At the DFT-r2SCAN level, tetragonal sodium copper fluoride NaCuF4 [I4/mcm, no. 140] shows a formation energy of -2.13 eV/atom. At the r²SCANh level, Ca2Pb2ZrTi3O12 [P1] shows a calculated direct gap Eg^dir of 3.14 eV, a calculated electronic band gap Eg with SOC included of 2.76 eV, a density of 6.24 g/cc and a formation energy with respect to competing phases of 51 meV/atom. At the r²SCAN+U+rVV10 with independent particles and r²SCAN+U+rVV10's gap, at long wavelengths level, orthorhombic copper metagermanate shows an IPA birefringence Δn(0) in the static limit of 0.157 and an independent-particle refractive index in the long-wavelength limit of 1.98. At the HSE06 with spin-orbit coupling level, hexagonal Cs4Ba3Bi(CO3)4SeF3 [P-6m2, no. 187] shows a CBM spin splitting (HSE06) of 12 meV, a bandgap calculated using HSE06 with SOC of 0.31 eV, a VBM spin splitting (HSE06) of 0.000 meV, a HSE06 lowest direct band gap minus fundamental band gap, both including spin–orbit coupling of 0.00 eV and a ΔE_valley (VBM, HSE06) of 0.000 meV. At the DFT-r2SCAN level, tetragonal LiLaMg2 intermetallic [P4_2/mmc, no. 131] shows a bulk modulus K of 33 GPa. At the revTPSS level, monoclinic Y3HfInAlSi4 [Pm, no. 6] shows a volume per atom of 19.6 A^3/atom. According to DFT-HSE06, Be2SiC2 [P-4m2] has a calculated direct gap Eg^dir of 1.79 eV. According to DFT-r2SCAN, RuAsP [Pmn21] (temperature: 300) has a maximum directional lattice thermal conductivity at 300 K from the Boltzmann transport equation with r2SCAN of 33.46 W m⁻¹ K⁻¹, an average LTC at 300 K excluding isotope scattering, from r2SCAN Boltzmann transport calculations of 34.21 W m⁻¹ K⁻¹, a r2SCAN BTE 4ph share of heat-carrying phonon scattering at T = 300 K of 2.0 %, a r2SCAN BTE mean free path Λ50 at 50% thermal conductivity accumulation at 300 K of 80.1 nm, a lattice thermal conductivity κa at 300 K from r2SCAN BTE calculations of 33.46 W m⁻¹ K⁻¹ and a lattice contribution to the thermal conductivity along b at 300 K (Boltzmann transport, r2SCAN meta-GGA) of 30.84 W m⁻¹ K⁻¹. At the DFT-r2SCAN level, hexagonal Cr2MoCN2 [P6_3mc, no. 186] shows a largest site-resolved magnetic moment of 2.35 μ_B, a saturation magnetization of 0.00 T, an absolute DOS spin polarization at EF of 0.00 % and an E(lowest non-FM order) − E(FM) of -115.2 meV per magnetic atom. According to vdW-DF3-opt2, rhombohedral La2AsI2 [R-3m, no. 166] has a density of 5.66 g/cc, a formation energy with respect to competing phases of -34 meV/atom and a density of states at the Fermi level of 0.38 per eV per atom. At the r²SCAN+rVV10 level, rhombohedral LiIn2GeAs [R3m, no. 160] shows a shear modulus G of 33 GPa and a Young modulus of 82 GPa. According to optB86b-vdW, rhombohedral GaSiTe [R-3m, no. 166] has a formation energy of -0.19 eV/atom.